Computed values

Compound, Symmetry, Method, Formation energy [eV/atom], experimental value
orthorhombic Tl₂Cu₂Zr₃, Cmmm, r2SCAN, -0.16, -
monoclinic SrAl₄O₇ (strontium dialuminate), C2/c, r2SCAN0, -3.38, -
orthorhombic Nb₂NaO₄, Pbcm, r2SCAN, -2.56, -
Sc3SiSe2, P-3m1, r2SCAN+rVV10, -1.52, -
triclinic Mo₄Nd₂O₁₅, P1̄, HSE06, -2.41, -
cubic AgS₂, Pa3̄, HSE06, 0.04, -
Mg11V6O26, P-1, r2SCAN+U, -2.77, -
CuInTeS, I212121, r2SCAN+rVV10, -0.44, -
hexagonal Cu₂Nb, P6/mmm, r2SCAN, -0.02, -
AlB2-type ZrB2, P6/mmm, r2SCAN, -1.06, formation enthalpy = -73.8 kcal/mol (298 K)
orthorhombic Tm₃B₅O₁₂, Pmna, r2SCAN, -3.22, -
cubic Ga₆Pd₇Er₄, Im3̄m, r2SCAN, -0.90, -
Sr2LaAgF8, I4/mmm, r2SCAN, -3.81, -
monoclinic Bi₃Cd₂Ba₂, C2/m, r2SCAN+rVV10, -0.74, -
chalcopyrite copper aluminum diselenide, -, r2SCAN+rVV10, -0.74, -
CaMg2N2, P-3m1, r2SCAN, -0.98, -
dugganite-type V₂Zn₃Pb₃TeO₁₄, -, HSE06, -1.70, -
orthorhombic ScB₃O₆, Ibam, r2SCAN, -2.85, -
Ca2Sb2O7, Imma, r2SCAN+rVV10, -2.43, -
orthorhombic BiSrO₂Br, Cmcm, HSE06+D3, -2.07, -
tetragonal BeHg₃S₄, I4̄2m, HSE06, -0.45, -
orthorhombic Sn₅GaNiY₂, Amm2, r2SCAN, -0.48, -
rhombohedral Sr₃(BO₃)₂ (strontium orthoborate), R3̄c, r2SCAN, -3.10, -
monoclinic Pd₇Nb, C2/m, r2SCAN, -0.25, -
dolomite-type SrMgC₂O₆, -, r2SCAN, -2.33, -
monoclinic Ga₂Cu₂Te₃S, C2, HSEsol, -0.46, -
topaz-type Al₂GeO₄F₂, -, HSE06, -2.90, -
tetragonal ordered RhIn₀.₇₅Ga₀.₂₅, P4/mmm, r2SCAN+rVV10, -0.58, -
hexagonal Ca₅Si₇, P6̄2m, vdW-DF-cx, -0.50, -
tetragonal BiBa₄SbO, I4mm, r2SCAN+rVV10, -1.77, -
triclinic Ga₄Sc₄O₁₁, P1, r2SCAN+rVV10, -2.85, -
hexagonal Ni₂La₂Te, P6̄m2, r2SCAN+rVV10, -0.85, -